{"formula": "AuCuZn2", "sg": "Pmmn", "xc": "DFT-r2SCAN", "softest optical mode frequency at q = 0 (negative if unstable) [1/cm]": 59.24}
{"formula": "V3PtN", "sg": "Pm-3m", "xc": "DFT-r2SCAN", "softest optical mode frequency at q = 0 (negative if unstable) [1/cm]": 149.5}
{"formula": "CsBiSSe", "sg": "R3m", "xc": "DFT-PBEsol", "softest optical mode frequency at q = 0 (negative if unstable) [1/cm]": 43.96, "average high-frequency dielectric constant": 8.659, "orientationally averaged refractive index in the long-wavelength limit": 2.943}
{"formula": "SrBa3Au4", "sg": "P3m1", "xc": "DFT-HSE06", "softest optical mode frequency at q = 0 (negative if unstable) [1/cm]": 11.02}
{"formula": "In4SnTe4", "sg": "Pa-3", "xc": "DFT-PBEsol", "softest optical mode frequency at q = 0 (negative if unstable) [1/cm]": 23.21}
{"formula": "FePt2Pd", "sg": "Pmmm", "xc": "DFT-PBEsol", "softest optical mode frequency at q = 0 (negative if unstable) [1/cm]": 81.05}
{"formula": "Sn2CSi5", "sg": "Cmm2", "xc": "SevenNet-0 (machine-learned potential)", "softest optical mode frequency at q = 0 (negative if unstable) [1/cm]": 74.28}
{"formula": "InGa2Sb3N6", "sg": "Amm2", "xc": "PET-OMat-S (machine-learned potential)", "softest optical mode frequency at q = 0 (negative if unstable) [1/cm]": -166.1}
{"formula": "Pt6Te5S", "sg": "R32", "xc": "DFT-PBEsol", "softest optical mode frequency at q = 0 (negative if unstable) [1/cm]": -58.52}
{"formula": "AgSO3", "sg": "P21/m", "xc": "DFT-PBEsol", "softest optical mode frequency at q = 0 (negative if unstable) [1/cm]": -425.0, "average high-frequency dielectric constant": 5.962, "orientationally averaged refractive index in the long-wavelength limit": 2.442}
{"formula": "PdS5", "sg": "C2/m", "xc": "DFT-r2SCAN", "remark": "doubtful: it relaxed to a cell whose proportions differ from the given one's by over 8%", "softest optical mode frequency at q = 0 (negative if unstable) [1/cm]": -264.6}
{"formula": "ZrPtSn2S8", "sg": "C2/m", "xc": "PET-OMAD-S (machine-learned potential)", "softest optical mode frequency at q = 0 (negative if unstable) [1/cm]": -74.65}
{"formula": "LaZrPd2Ge2", "sg": "P-3m1", "xc": "MACE-MPA-0 (machine-learned potential)", "softest optical mode frequency at q = 0 (negative if unstable) [1/cm]": 49.77}
{"formula": "Li2SnO3", "sg": "Cmc21", "xc": "MACE-MPA-0 (machine-learned potential)", "softest optical mode frequency at q = 0 (negative if unstable) [1/cm]": 94.69}
{"formula": "Y2IrCu3", "sg": "R-3m", "xc": "PET-OMat-S (machine-learned potential)", "softest optical mode frequency at q = 0 (negative if unstable) [1/cm]": 97.36}
{"formula": "Y2TaMoCSi2", "sg": "Cm", "xc": "PET-OMat-S (machine-learned potential)", "softest optical mode frequency at q = 0 (negative if unstable) [1/cm]": 135.8}
{"formula": "Cd2LaInSi", "sg": "I4mm", "xc": "PET-MAD-S 1.6 (machine-learned potential)", "softest optical mode frequency at q = 0 (negative if unstable) [1/cm]": 56.44}
{"formula": "WZnSi2", "sg": "I-4m2", "xc": "SevenNet-0 (machine-learned potential)", "softest optical mode frequency at q = 0 (negative if unstable) [1/cm]": 43.27}
{"formula": "TaWNiAl", "sg": "F-43m", "xc": "EAM (force field)", "softest optical mode frequency at q = 0 (negative if unstable) [1/cm]": 140.7}
{"formula": "PtAgIr6", "sg": "P4/mmm", "xc": "DFT-PBEsol", "softest optical mode frequency at q = 0 (negative if unstable) [1/cm]": 90.90}
{"formula": "Hf3TaC4", "sg": "Pm-3m", "xc": "PET-MAD-S 1.6 (machine-learned potential)", "softest optical mode frequency at q = 0 (negative if unstable) [1/cm]": 123.4}
{"formula": "HfMnCoSn", "sg": "F-43m", "xc": "DFT-HSE06", "softest optical mode frequency at q = 0 (negative if unstable) [1/cm]": 176.7}
{"formula": "Hf2MoGe2", "sg": "P4/mbm", "xc": "PET-OMat-S (machine-learned potential)", "softest optical mode frequency at q = 0 (negative if unstable) [1/cm]": 66.45}
{"formula": "MoAu3", "sg": "I4/mmm", "xc": "EAM (force field)", "remark": "doubtful: it relaxed to a cell whose proportions differ from the given one's by over 8%", "softest optical mode frequency at q = 0 (negative if unstable) [1/cm]": 81.27}